Computed values

Hf₂Ta₃VC₆ (hafnium tantalum vanadium carbide) (space group C2/m, No. 12) by r2SCAN -> unit cell dimension a 10.51 Å, b-axis length 3.165 Å, c-axis lattice parameter 8.977 Å, theoretical density 12.60 g/cm³, mean distance to the closest neighbouring atom 2.199 Å, interaxial angle β in the conventional cell 115.5 degrees
Mg-Pd-Bi compound Mg₂PdBi (space group P4/mmm, No. 123), (110) face, 4.6 Å slab by HSE06 -> DOS within ~0.2 eV of E_F 0.385 states/eV per atom
Ca₄InSb (calcium indium antimonide) (space group P4/mmm, No. 123), (101) face, 4.3 Å slab by PET-MAD-S 1.6 (machine-learned potential) -> surface energy 0.51 J/m^2
CdHg₄Te₅ (cadmium mercury telluride) (space group Imm2, No. 44) by Stillinger-Weber (force field) -> lowest ω_opt(Γ) (< 0 if imaginary) 33.14 cm^-1
Cu-Zn-Al compound CuZn₂Al (space group I4/mmm, No. 139) by HSE06 -> DOS within ~0.2 eV of E_F 0.258 states/eV per atom, mean carrier speed at the Fermi energy 12.94 10⁵ m/s
CaIrCoSi₂ (calcium iridium cobalt silicide) (space group I-4m2, No. 119), Ca_Ir (q = 0) center, 25-atom simulation cell by r2SCAN -> average outward breathing displacement of the defect's nearest neighbours 0.235 Å, maximum displacement of a host atom from its unrelaxed position 0.239 Å
TiIrP (titanium iridium phosphide) (space group P-62m, No. 189), (10-10) face, 5.4 Å slab by vdW-DF2 -> work function φ 4.56 eV
SnHgSe₂ (tin mercury selenide) (space group R3m, No. 160), nanosheet, 2-layer by LDA -> cleaving energy 0.33 J/m^2
Zr4InSiC2 (space group P-6m2), (11-20) surface, 8.3 Å film by PET-OMat-S (machine-learned potential) -> surface energy 1.68 J/m^2
HfGeSi₂O₈ (space group Cmm2, No. 35) by SevenNet-0 (machine-learned potential) -> Hill-averaged shear modulus G_H 129.9 GPa, Young's modulus (Voigt–Reuss–Hill average) 330.1 GPa, ν_H 0.271, longitudinal wave velocity of the polycrystalline aggregate 8.130 km/s, isotropic aggregate V_S 4.558 km/s, Debye characteristic temperature from elastic data 709.8 K
Ca2CrNbO6 (space group P21/c), (010) surface, 8.2 Å film by r²SCAN+rVV10 (remark: not the ground state) -> net magnetic moment μ 0.30 Bohr magnetons per atom
Rb₂NaHgF₆ (rubidium sodium mercury fluoride) (space group I4/m, No. 87), (100) face, 9.2 Å slab by r2SCAN -> work function φ 7.39 eV